Compound	Symmetry	Case	Theory	Remark	Result
Cd<sub>4</sub>S<sub>5</sub>Zn	-	(010)-oriented film, approx. thickness: 10 Å, orientation: {110} (parent cubic basis)	DFT-r2SCAN	-	CBM depth below vacuum 4.10 eV
GeSb<sub>2</sub>Se<sub>4</sub>	R3m, #160	-	LAK	-	electron effective mass 0.78 m₀
Au<sub>2</sub>SrYZn<sub>2</sub>(11-20) slab	P-3m1, #164	d<sub>slab</sub> = 6.8 Å	DFT-HSE06	doubtful: it includes the strain energy of another functional's geometry	surface energy per unit area 1.02 J m⁻²
FeTi<sub>2</sub>O<sub>5</sub> (iron dititanate)	P-1, #2	neutral Ti vacancy (V<sub>Ti</sub>), 32-atom supercell	DFT-HSE06	doubtful: two programs disagree under PBEsol	calculated width of the largest electronic gap close to E<sub>F</sub> 3.410 eV; calculated gap between the highest occupied and lowest unoccupied levels 3.410 eV; net spin magnetisation per cell 0.000 μ_B
C<sub>8</sub>HfTa<sub>3</sub>V<sub>4</sub>	Pm, #6	Mo substitutional on vanadium (Mo<sub>V</sub>) (site 2 of 4), 1-in-8 replacement	DFT-r2SCAN	-	electronic DOS in a window of about ±0.4 eV centered on the Fermi energy 0.407 states/eV per atom
BaCF(010) slab	C2/m, #12	d<sub>slab</sub> = 8.7 Å	PBEsol+D3	doubtful: it includes the strain energy of another functional's geometry	surface energy per unit area 0.67 J m⁻²
BaSrMgGa2As4	Cm	-	AM05	-	electronic DOS in a window of about ±0.4 eV centered on the Fermi energy 0.159 states/eV per atom
Mo5RuAgAl	Pmm2	neutral Ag vacancy, 32-atom cell, from the pure elements	DFT-PBEsol	-	formation energy 1.38 eV
NbPt<sub>9</sub>Zr<sub>2</sub>	P4/mmm, #123	Zn substitutional on Pt (Zn<sub>Pt</sub>) (site 2 of 4), 1-in-18 replacement	DFT-r2SCAN	doubtful: the average over energy may be far from the value at the Fermi level itself, and can even change the other way	electronic DOS in a window of about ±0.4 eV centered on the Fermi energy 0.759 states/eV per atom
CN<sub>3</sub>Nb<sub>8</sub>	P-3m1, #164	neutral C vacancy (V<sub>C</sub>), 48-atom cell, chemical potentials of the pure elements	PET-MAD-S 1.6 (machine-learned potential)	-	formation energy 2.66 eV
Hf<sub>4</sub>PdRh(100) slab	Cmmm, #65	d<sub>slab</sub> = 9.2 Å	DFT-PBEsol	-	electronic DOS in a window of about ±0.2 eV centered on the Fermi energy 0.801 states/eV per atom
FeMn<sub>3</sub>	P6<sub>3</sub>/mmc, #194	-	DFT (LDA)	doubtful: it includes the strain energy of another functional's geometry	E<sub>form</sub> -0.09 eV per atom
Ag<sub>4</sub>AuIn(100) slab	C2/m, #12	d<sub>slab</sub> = 8.7 Å	DFT-r2SCAN	-	surface energy per unit area 0.93 J m⁻²
Ag<sub>2</sub>BaGeS<sub>4</sub>(001) slab	I222, #23	d<sub>slab</sub> = 8.0 Å	HSE12	-	IP 6.19 eV
CdHgS<sub>3</sub>Zn	Cc, #9	-	DFT (LDA)	doubtful: it includes the strain energy of another functional's geometry	E<sub>form</sub> -0.61 eV per atom
HfSe<sub>3</sub>TeZr	C2/m, #12	-	HISS	-	calculated electronic band gap 0.64 eV
Ge3Bi2Te6	Cm	Se substituting for Te (site 4 of 6), 1 in 18	rVV10	-	electronic DOS in a window of about ±0.4 eV centered on the Fermi energy 0.232 states/eV per atom
BaSnSrTe<sub>3</sub>	C2, #5	-	Hartree-Fock	doubtful: it includes the strain energy of another functional's geometry	formation energy referenced to the C2/c phases of Ba<sub>2</sub>SnTe<sub>3</sub> and Sr<sub>2</sub>SnTe<sub>3</sub> 10.60 meV/atom
AsS<sub>5</sub>Sc<sub>3</sub>Y<sub>3</sub>	Cm, #8	-	DFT (LDA)	doubtful: it includes the strain energy of another functional's geometry	E<sub>form</sub> -2.06 eV per atom
ScCuSSe	C2/m	(100) surface, 18.6 Å film	HISS	-	IP 5.56 eV
Cr<sub>2</sub>GaSe<sub>8</sub>V<sub>2</sub>(110) slab	Imm2, #44	d<sub>slab</sub> = 10.1 Å	DFT-HSE06	doubtful: this k-mesh is coarse for a metal	IP 6.05 eV
La3AlO	Cmcm	-	DFT-HSE06	-	electronic DOS in a window of about ±0.2 eV centered on the Fermi energy 0.653 states/eV per atom
Zr2TiPdNi3As4	P1	neutral As vacancy (9-fold site), 33-atom cell	DFT-HSE06	-	calculated gap between the highest occupied and lowest unoccupied levels 0.000 eV
Co5Ag3	P3m1	Au substituting for Ag (site 2 of 3), 16.7% Au	HSE12	doubtful: the run may have ended in a false, metastable or unconverged electronic or spin state	electronic DOS in a window of about ±0.4 eV centered on the Fermi energy 0.265 states/eV per atom; spin polarization ratio near the Fermi energy -19.50 %; net spin magnetisation per cell 21.21 μ_B; maximum atom-resolved spin moment 2.373 μ_B
normal spinel magnesium gallate	-	-	DFT-PBEsol	-	E<sub>form</sub> -2.25 eV per atom
CaMnOS(100) slab	Cmc2<sub>1</sub>, #36	d<sub>slab</sub> = 3.7 Å	HISS	not the ground state; doubtful: the cells may differ in a second way, such as a distortion that only some of them made, so their differences needn't come from the stated change	CBM depth below vacuum 1.98 eV
Ag5Ga4	I4/mmm	-	WC	-	electronic DOS in a window of about ±0.2 eV centered on the Fermi energy 0.300 states/eV per atom
Ag<sub>8</sub>As	I4/mmm, #139	Au substitutional on Ag (Au<sub>Ag</sub>) (next to 10 Ag and 2 As), 1-in-24 replacement	WC	-	electronic DOS in a window of about ±0.4 eV centered on the Fermi energy 0.303 states/eV per atom
C<sub>5</sub>Ge<sub>2</sub>Si<sub>5</sub>	P3m1, #156	neutral Ge vacancy (V<sub>Ge</sub>) (3-fold site), 48-atom cell, chemical potentials of the pure elements	PET-OMAD-S (machine-learned potential)	-	formation energy 5.82 eV
Mo2AsP	P-6m2	neutral Mo-on-As antisite, 36-atom cell	DFT-PBEsol	-	electronic DOS in a window of about ±0.4 eV centered on the Fermi energy 0.463 states/eV per atom
MnPd8	I4/mmm	-	DFT-r2SCAN	-	electronic DOS in a window of about ±0.4 eV centered on the Fermi energy 0.984 states/eV per atom; spin polarization ratio near the Fermi energy -7.03 %; maximum atom-resolved spin moment 4.111 μ_B
AcLaSe<sub>2</sub>Te<sub>2</sub>Tl<sub>2</sub>	P2/m, #10	-	DFT-HSE06	-	E<sub>form</sub> -1.45 eV per atom